Simulation summary

HSE06-D3(BJ)//r²SCAN+rVV10 run on Si(001)-(2×1) with no spectator adsorbates around the reaction site, reaction I* + H* → HI(g) (recombinative desorption) at the two atoms of one dimer (Si-I and Ge-H), 2.36 nm² cell (remark: r2SCAN+rVV10 missed its lab check on barriers; no saddle was found) finished: E_act = 2.64 eV
rev-vdW-DF2//r²SCAN+rVV10 run on hydroxylated monoclinic HfO₂(1̄11) with terminal OH, bridging OH and H₂O densities of 2.3, 2.3 and 2.3 nm⁻², respectively, etch step *Hf + *OH + HF(g) + HF(g) → *Hf-F + HF(g) + H2O(g) (HF turning OH into H2O, with a second HF as the proton's relay), 1.31 nm² cell (remark: not checked against measurements; a barrierless path may exist; a higher saddle may lie on the way; a lower path may exist; the saddle covers only a later part of the step) finished: activation energy from the initial state = 0.05 eV, energy of the transition state relative to the isolated reactants = -2.11 eV
r²SCAN+rVV10 run on bare W(110), reaction BCl3 → BCl2* + Cl* (dissociative adsorption), 1.13 nm² cell (remark: this method missed its lab check on barriers) finished: Ea from the adsorbed state = 0.12 eV, apparent activation energy (TS relative to the separated reactants) = -2.23 eV, energy barrier of the reverse step = 1.03 eV
HSE06-D3(BJ)//r²SCAN+rVV10 run on otherwise clean silicon(001)-2×1 with one antimony atom bonded to the first atom as its dimer partner, reaction H* + H* → H2(g) (recombinative desorption) at neighbouring atoms of two dimers in one row (Si-H and Si-H), 2.36 nm² cell (remark: r2SCAN+rVV10 missed its lab check on barriers; a bare dimer is flat rather than buckled in some state) finished: E_act = 2.25 eV, Eb,rev referenced to the adsorbed products = 0.10 eV
HSE06-D3(BJ)//r²SCAN+rVV10 run on Si(100)-(2×1):H with one H on each dimer atom, etch step H2O2(g) → H2O (near the surface, with no covalent bond to it) + O (on the site's own Si and its neighbour Si), with the surface's Si-Si (the named bond) parted (the first reaction of H2O2 near the Si-Si dimer bond of (*Si)2(*SiH)Si(OH)), 1.18 nm² cell (remark: r2SCAN+rVV10 missed its lab check on barriers; another bond may react more easily) finished: Ea from the adsorbed state = 0.98 eV, energy of the transition state relative to the isolated reactants = 0.61 eV, Eb,rev = 6.22 eV
r²SCAN+rVV10 run on clean alpha-Al₂O₃ (0001), etch step (*Br)2(*O)3AlBr → the surface without it + AlBr3(g) (AlBr3 leaving; once the site has reacted with 3 HBr), 1.37 nm² cell (remark: not checked against measurements; the products lie above the transition state; the saddle covers only part of the step) finished: forward barrier height ΔE‡ = 2.41 eV
rev-vdW-DF2//r²SCAN+rVV10 run on GaAs(100)-(2×2), ending in As dimers with one H each, etch step *AsH + HCl(g) → Cl (on 2 Ga) + *AsH-H (HCl splitting its H-Cl bond), 1.28 nm² cell (remark: not checked against measurements) finished: Ea from the adsorbed state = 0.78 eV, energy of the transition state relative to the isolated reactants = 0.50 eV, Eb,rev = 1.19 eV, overall activation energy, taken as the largest climb from any state to a later one = 0.78 eV
RPBE//r²SCAN+rVV10 run on H-terminated Ge(111) (one H per surface Ge atom), etch step (*Ge)3GeH + H2O(g) → (*Ge)3Ge(OH) + H2(g) (H2O replacing H), 1.25 nm² cell (remark: r2SCAN+rVV10 missed its lab check on barriers) finished: Ea (from the adsorbed state) = 1.83 eV, E(TS) − E(separated reactants) = 1.88 eV, reverse activation barrier with respect to the adsorbed final state = 1.77 eV, overall energy barrier (largest increase from any state to a subsequent one, including desorption) = 1.88 eV
r²SCAN+rVV10 run on dried a-SiO₂ with strained, exposed Si sites and 1.4 free OH/nm², reaction HfCl4 → HfCl3* + Cl* (opening one of the surface's Si-O bonds), 1.45 nm² cell (remark: this method missed its lab check on barriers; a higher saddle may lie on the way; one patch of a glass that a learned potential made; the slab has a lower form) finished: activation barrier relative to the adsorbed state = 0.24 eV, apparent barrier (transition state vs. separated reactants) = -0.98 eV
RPBE//r²SCAN+rVV10 run on H-covered 4H-SiC(0001) with bilayer steps, reaction H* + H* → H2(g) (recombinative desorption) at an atom of a step's edge and a top atom bonded to it (C-H and Si-H), 2.62 nm² cell (remark: r2SCAN+rVV10 missed its lab check on barriers) finished: E_act = 3.31 eV, Eb,rev referenced to the adsorbed products = 0.62 eV
optB88-vdW//r²SCAN+rVV10 run on a-Si₃N₄ surface bearing 4.3 NH₂ groups and 4.3 NH groups per nm², reaction ethanedithiol → C2H5S2* + H* (by S-H scission, opening one of the surface's Si-N bonds; ethanedithiol = 1,2-ethanedithiol), 1.16 nm² cell (remark: r2SCAN+rVV10 missed its lab check on barriers; a lower path may exist; its edge-sharing tetrahedra may be unusually reactive; one patch of a glass that a learned potential made; the slab has a lower form) finished: activation barrier relative to the adsorbed state = 0.60 eV, apparent barrier (transition state vs. separated reactants) = -0.29 eV
rev-vdW-DF2//r²SCAN+rVV10 run on Ru(0001) clean surface, reaction AlCl3 → AlCl2* + Cl* (dissociative adsorption), 1.01 nm² cell (remark: r2SCAN+rVV10 missed its lab check on barriers; a barrierless path may exist) finished: Ea from the adsorbed state = 0.04 eV, apparent activation energy (TS relative to the separated reactants) = -2.24 eV, energy barrier of the reverse step = 0.32 eV